DFT results

Calculations on CoHf2Ni6 (C2/m) with BLYP yield a theoretical band gap of 0.0 eV.